{"formula": "Pt-Au compound Pt3Au2", "sg": "No. 166", "xc": "BLYP", "density of states within about 0.2 eV of the Fermi energy [states/eV per atom]": 0.985}
{"formula": "CaVO3", "sg": "R-3c", "xc": "MS-PBEl", "density of states within about 0.2 eV of the Fermi energy [states/eV per atom]": 0.349}